First-principles data

* Si, F_{Si} defect, relaxed off-site F configuration, +1 charge state: PBEsol (remark: from a small supercell, whose images affect the defect strongly; rough, as an atom is too loosely held to be harmonic) stretching constant k(F–Si) for the nearest Si among atoms neighboring F or its starting site 16.2 eV/Å², longitudinal spring constant between fluorine and its 2nd through 4th nearest silicon atoms among the neighbors of its relaxed and initial positions 0.0 eV/Å²